Simulation summary

Task: estimate the r²SCAN result for rhombohedral LaFeO3 (R-3c).
Answer: crystal density 6.67 g/cm^3, energy above the lowest-energy combination of other phases 6 meV atom⁻¹ and E_coh 6.21 eV atom⁻¹
Experiment gives LaFeO3 (orthorhombic perovskite, Pbnm setting, Pnma) a density of 6.656 g/cm³ (X-ray density).

Q: What does r2SCAN+U give for o-lutetium manganite?
A: The crystal density is 8.38 g/cm^3 and the energy above the lowest-energy combination of other phases is 34 meV atom⁻¹.

Task: estimate the r²SCAN result for YRhBi (P6̄2m, hexagonal).
Answer: crystal density 9.97 g/cm^3, energy above the lowest-energy combination of other phases -22 meV atom⁻¹, E_coh 4.77 eV atom⁻¹ and DOS(E_F) 0.51 per eV per atom

Task: estimate the r2SCAN+rVV10 result for BiPtI (F-43m).
Answer: crystal density 9.26 g/cm^3, energy above the lowest-energy combination of other phases 72 meV atom⁻¹ and E_coh 3.65 eV atom⁻¹

Q: What does r²SCAN give for OsAsTe (Fdd2, orthorhombic)?
A: The crystal density is 10.79 g/cm^3 and the E_coh is 4.67 eV atom⁻¹.
In experiments on OsAsTe (arsenopyrite type, P21/c), the density is 10.99 g/cm³ (298 K, X-ray density).

Q: What does GGA-PBE give for Rh2MnSb (I4/mmm)?
A: The crystal density is 10.24 g/cm^3, the energy above the lowest-energy combination of other phases is 37 meV atom⁻¹, the E_coh is 4.83 eV atom⁻¹ and the DOS(E_F) is 0.37 per eV per atom.

Task: estimate the r²SCAN result for ThCoAl (P6̄2m, hexagonal).
Answer: crystal density 9.37 g/cm^3, energy above the lowest-energy combination of other phases 11 meV atom⁻¹, E_coh 5.17 eV atom⁻¹ and DOS(E_F) 0.65 per eV per atom

Q: What does r2SCAN+rVV10 give for BaMgGe (P4/nmm, tetragonal)?
A: The crystal density is 4.58 g/cm^3, the E_coh is 3.36 eV atom⁻¹ and the DOS(E_F) is 0.079 per eV per atom.
When it is measured, the density is 4.56 g/cm³ (anti-PbFCl type, from cell volume, X-ray).

Q: What does GGA-PBE give for BiSF (P2₁3, cubic)?
A: The crystal density is 6.67 g/cm^3, the energy above the lowest-energy combination of other phases is 38 meV atom⁻¹ and the E_coh is 3.49 eV atom⁻¹.

Task: estimate the r2SCAN+U result for Ba₄MnO₅ (Cmcm, orthorhombic).
Answer: crystal density 5.88 g/cm^3 and energy above the lowest-energy combination of other phases 18 meV atom⁻¹

Task: estimate the r2SCAN+U result for NiFeReO₆ (P4₂nm, tetragonal).
Answer: crystal density 6.94 g/cm^3 and energy above the lowest-energy combination of other phases 84 meV atom⁻¹

Task: estimate the r2SCAN+U result for AgUF₆ (R3̄, rhombohedral).
Answer: crystal density 5.40 g/cm^3 and energy above the lowest-energy combination of other phases 9 meV atom⁻¹

Task: estimate the GGA-PBE result for boron oxide (B₂O₃) (I2₁3, cubic) (without spin polarization).
Answer: crystal density 1.40 g/cm^3 and E_coh 6.74 eV atom⁻¹
When B2O3 (amorphous) is measured, the density is 1.84 g/cm³ (293 K). When B2O3 (phase not stated) is measured, the cohesive energy is 6.467 eV per atom (heats of formation).

Q: What does r²SCAN give for lithium phosphate (Li₃PO₄) (P6₃mc, hexagonal)?
A: The crystal density is 2.51 g/cm^3 and the E_coh is 5.01 eV atom⁻¹.
In the lab, Li3PO4 (phase not stated) shows a density of 2.46 g/cm³ (crystal or theoretical maximum density).

Q: What does r2SCAN+rVV10 give for Mn₃TiO₆ (R3, rhombohedral)?
A: The crystal density is 5.10 g/cm^3, the energy above the lowest-energy combination of other phases is 68 meV atom⁻¹ and the E_coh is 5.67 eV atom⁻¹.

Q: What does r2SCAN+rVV10 give for AgBiP₂Se₆ (R3̄, rhombohedral)?
A: The crystal density is 5.52 g/cm^3, the energy above the lowest-energy combination of other phases is -17 meV atom⁻¹ and the E_coh is 3.14 eV atom⁻¹.